free-standing (001) slab of polar orthorhombic (Pca21) HfO2 with 6 cation layers, polar axis along c, 1×2 supercell (52 Å²) with 2 OH⁻ adsorbed on the positive surface and 2 H⁺ on the negative surface, 2 Dy substituting for Hf and 1 oxygen vacancy, dopants in the outermost cation layer of the positive polar surface | r²SCAN+rVV10 (remark: not checked against measurements; includes a lasting rearrangement of the host) | average effective coordination number (ECN) of dysprosium atoms 5.7 | average nearest-neighbor bond length of Dy 2.284 Å | average net Bader charge per Dy atom 2.13 e | minimum Dy–Dy separation 3.67 Å | shortest Dy–V_O distance 2.45 Å | mean change of the bond vectors well away from the dopants 0.02 Å
elementary step Al(CH3)3F* + * → Al(CH3)3* + F* on Mo(321) | harmonic transition-state theory on RPBE//rev-vdW-DF2 (remark: a bond is so stretched that an adsorbate may be little more than its pieces; only an estimate, as no saddle converged) | log10(kf/s⁻¹) at 200 °C 10.0 | log10(kf/s⁻¹) at 300 °C 10.6 | log10(kf/s⁻¹) at 400 °C 11.0
adsorbate-free Cu(100) surface, ordered monolayer of the phosphonic acid C18H39O3P (R-PO(OH)2 → RPO3* + H2, R = octadecyl), 5.26 molecules/nm², 2 per cell | optB88-vdW on rev-vdW-DF2 geometries (remark: not checked against measurements) | reaction energy per molecule relative to the uncoated surface and gas-phase molecules (negative = favorable) -2.58 eV
amorphous indium gallium zinc oxide with an atomic ratio of In:Ga:Zn = 1:3:6, Zn atom (bonded to 4 O at 1.95 to 2.01 Å), defect-free, melt-quenched sample 1 | HSE06 on r²SCAN geometries (remark: such values missed their lab check; a learned potential made the glass) | ⁶⁷Zn quadrupolar coupling constant C_Q 15.0 MHz
the gas-phase dissociative ionization e⁻ + c-C4F8O → C4F7O (SMILES F[C]1OC(F)(F)C(F)(F)C1(F)F) + F⁺ + 2 e⁻, parent molecule: octafluorotetrahydrofuran | r²SCAN-D4//ωB97X-D3(BJ) | thermochemical onset at 0 K 22.57 eV
amorphous indium gallium oxide with an atomic In:Ga ratio of 1:5, 108 O atoms, defect-free, melt-quenched sample 1 | DFT (r2SCAN) (remark: not checked against measurements; a learned potential made the glass) | std dev of initial-state ΔBE(O 1s) over atomic sites 0.36 eV | most negative O 1s core-level binding-energy shift from the average (initial-state approximation) -0.89 eV | highest initial-state O 1s core-level shift (CLS) with respect to the atoms' mean binding energy 0.76 eV
an adlayer of IrCp on Ir(111), 1.03 nm² cell | rev-vdW-DF2 (remark: a forced packing, past saturation) | φ (coverage 4.8 nm⁻²) 4.05 eV | average Bader charge per adsorbate at a coverage of 4.8 nm⁻² 0.03 e
monoclinic HfO2 in P2_1/c, monoclinic, substitutional La impurity at the Hf site neighboring a missing O atom, at the O site with 3 Hf neighbors (average distance 2.08 Å), spin moment 1 μB in the 0 charge state and 0 μB in the -1 charge state | HISS | mass-weighted atomic displacement between the relaxed 0 and -1 charge states 2.85 amu^½ Å | peak atomic displacement for the 0/-1 charge-state pair 0.16 Å
reaction Co(EtCp)* → Co* + (EtCp)* on Al/Co-terminated CoAl(110) | harmonic transition-state theory on rev-vdW-DF2 (remark: this method missed its lab check on barriers; DFT didn't follow the whole path) | log10(kf/s⁻¹) at 200 °C -1.8 | log10(kf/s⁻¹) at 300 °C 0.7 | log10(kf/s⁻¹) at 400 °C 2.4
zinc-blende GaAs in F-43m, As on Ga's site next to interstitial H, charge -1, atom: As with 3 Ga at 2.41 Å and 1 As at 2.96 Å, 3.0 Å from the defect | HSE06 ΔSCF on r²SCAN geometries (remark: such values missed their lab check; one k-point can split like atoms by about 0.3 eV) | As 3d binding energy shift with respect to the pristine bulk -0.92 eV
wurtzite Al0.75Sc0.25N with B on 8.33% of the cation sites, stress-free, one quasi-random Al32Sc12B4N48 cell | DFT (r2SCAN) (remark: not checked against measurements) | lattice constant a 3.210 Å | lattice constant c 4.969 Å
AlH(CH3)2* dissociation to AlH(CH3)* and CH3* on Al–Sc-terminated Al3Sc(111) with an adlayer of 16.4 Al atoms nm⁻², slab cell with a surface area of 1.16 nm² | rev-vdW-DF2 (remark: this method missed its lab check on clean surfaces' barriers; the surface itself rearranges; the layer rearranges into a lower form than its reference; an adsorbed state may be short-lived; counts from the reactant's rearranged layer) | barrier height from the adsorbed reactant to the transition state 0.46 eV